First-principles data

Crystal & Space group & Method & Result \\
\hline
W$_5$B$_2$S & I4/mcm & r2SCAN & magnetic moment per atom 0.00 Bohr magnetons per atom \\
AgIn$_2$PN$_4$ & Pmn2$_1$ & r2SCAN & magnetic moment per atom 0.00 Bohr magnetons per atom \\
laitakarite (Bi$_4$Se$_2$S) & - & r²SCAN+D4 & bulk modulus 34 GPa \\
hexagonal Be$_3$N$_2$ & - & HSE06 & p-type Fermi surface complexity factor calculated with the HSE06 hybrid functional 1.6; smallest eigenvalue of the HSE06 hole effective mass tensor 1.01 m₀; largest principal hole effective mass (HSE06) 1.79 m₀; minimum same-k energy spacing between the topmost valence band and the next near the valence band maximum in HSE06 0.01 eV; assured HSE06 complexity factor for holes 1.6; assured DOS mass m$_d$* for holes from HSE06 1.63 m₀ \\